crystal & system & theory & remark & result \\
\hline
Si (Fd-3m) with Ge on 1.56% of the Si sites (7.7×10²⁰ cm⁻³) & periodic array of neutral dopants, at the undoped r2SCAN lattice, no spin-orbit coupling & LAK on r2SCAN geometries & not checked against measurements & CB velocity ratio (doped/undoped, corrected for zone folding, at the E$_{F}$ expected for 1 e⁻ per dopant) 1; unfolded conduction band (CB) weight at the Fermi level for an electron density equal to the dopant density 99 %; Ge character of the conduction band at the Fermi level corresponding to one electron per dopant 1.9 %; replaced-atom character of the undoped conduction band at the energy corresponding to a filling of one electron per dopant 1.6 % \\
InGaZnO$_{4}$ in the R3m structure with 25% Ti occupancy of the In positions (dopant density 3.1×10²¹ cm⁻³) & periodically doped crystal, Ga and Zn segregated by layer, neutral dopants, cell held at the pristine r2SCAN size and shape, no spin-orbit interaction & LAK on r2SCAN geometries & not checked against measurements; dopant states pin the Fermi level, so the carrier count is an estimate & band velocity relative to the undoped band's (corrected for the array's band folding, conduction band, at the level that 0.5 electrons per dopant would reach) 0.91; spectral weight kept by the unfolded band (conduction band, at the level that 0.5 electrons per dopant would reach) 90 %; share of the band on Ti (conduction band, at the level that 0.5 electrons per dopant would reach) 4.5 %; share of the band on the replaced atom before doping (conduction band, at the level that 0.5 electrons per dopant would reach) 6.1 % \\
Cd-substituted InP (F-43m, 3.12% Cd occupancy on the In site, 6.1×10²⁰ cm⁻³) & periodic doping, neutral charge state, lattice vectors held at pristine r2SCAN+rVV10 values, SOC off & TASK on r2SCAN geometries & not checked against measurements & Fermi-surface band velocity as a fraction of the undoped band's, corrected for folding by the dopant superlattice 0.99; Bloch character of the unfolded band at the Fermi energy 93 %; Cd character of the band at the Fermi surface 2.9 %; site-projected band weight at the Fermi surface (replaced atom, before doping) 0.8 % \\
In$_{2}$O$_{3}$:Cl (Ia-3, 4.17% of O sites, [Cl] = 1.9×10²¹ cm⁻³) & neutral dopants arranged periodically, fixed undoped r2SCAN cell, without spin-orbit interaction & HSE06 on r2SCAN geometries & not checked against measurements & Fermi-surface band velocity as a fraction of the undoped band's, corrected for folding by the dopant superlattice 1.02; Bloch character of the unfolded band at the Fermi energy 96 %; Cl character of the band at the Fermi surface 1.9 %; site-projected band weight at the Fermi surface (replaced atom, before doping) 2.0 % \\
P-doped 2H-WS$_{2}$ (P63/mmc) with 1% of S sites substituted (3.7×10²⁰ cm⁻³) & bulk layered structure, periodically repeated neutral impurities, r2SCAN+rVV10 lattice of the pure host, spin-orbit coupling not included & LAK on r2SCAN+rVV10 geometries & not checked against measurements & Fermi-surface band velocity as a fraction of the undoped band's, corrected for folding by the dopant superlattice 0.97; Bloch character of the unfolded band at the Fermi energy 85 %; P character of the band at the Fermi surface 3.5 %; site-projected band weight at the Fermi surface (replaced atom, before doping) 0.3 % \\
C-substituted GaAs (F-43m, 1.56% C occupancy on the As site, 3.4×10²⁰ cm⁻³) & neutral dopants arranged periodically, fixed undoped r2SCAN cell, without spin-orbit interaction & r2SCAN meta-GGA & not checked against measurements & Fermi-surface band velocity as a fraction of the undoped band's, corrected for folding by the dopant superlattice 0.98; Bloch character of the unfolded band at the Fermi energy 99 %; C character of the band at the Fermi surface 0.9 %; site-projected band weight at the Fermi surface (replaced atom, before doping) 1.1 % \\
Ge-substituted GaN (P63mc, N-site dopant fraction 1.39%, dopant density 6.1×10²⁰ cm⁻³) & neutral dopants arranged periodically, fixed undoped r2SCAN cell, without spin-orbit interaction & TASK on r2SCAN geometries & not checked against measurements & band velocity relative to the undoped band's (corrected for the array's band folding, valence band, at the level that one hole per dopant would reach) 0.97; spectral weight retained by the unfolded valence band at the level one hole per dopant would reach 69 %; share of the band on Ge (valence band, at the level that one hole per dopant would reach) 0.2 %; share of the band on the replaced atom before doping (valence band, at the level that one hole per dopant would reach) 1.1 % \\
C-substituted SiGe (F-43m, 1.56% C occupancy on the Ge site, 3.7×10²⁰ cm⁻³) & ordered-alloy model without spin-orbit coupling, periodic arrangement of neutral dopant atoms, undoped bulk r2SCAN cell dimensions & TASK on r2SCAN geometries & not checked against measurements & CB velocity ratio (doped/undoped, corrected for zone folding, at the E$_{F}$ expected for 1 e⁻ per dopant) 0.95; unfolded conduction band (CB) weight at the Fermi level for an electron density equal to the dopant density 81 %; C character of the conduction band at the Fermi level corresponding to one electron per dopant 2.7 %; replaced-atom character of the undoped conduction band at the energy corresponding to a filling of one electron per dopant 0.8 % \\